{"compound": "V2GeC MAX phase", "method": "HSE06+D3", "net magnetic moment [μB/atom]": 0.0}
{"compound": "D03 Mn3Si", "method": "MS2", "net magnetic moment [μB/atom]": 0.8}